First-principles data

ordered Ga$_{0.125}$Al$_{0.875}$N (Cm, monoclinic), Ca$_\text{Ga}$, alloy with ordered site occupancies by r2SCAN => nearest-neighbour distance d$_{NN}$ of Ca (neighbour: N), charge 0 2.18 Å, Ca off-site displacement, q = 0 0.14 Å, nearest-neighbour distance d$_{NN}$ of Ca (neighbour: N), charge -1 2.20 Å, Ca off-site displacement, q = -1 0.04 Å
Si2CN4 (Aea2), Ca on Si's site by r2SCAN (remark: this charge state isn't settled) => nearest-neighbour distance d$_{NN}$ of Ca (neighbour: N), charge -2 2.25 Å, Ca off-site displacement, q = -2 0.85 Å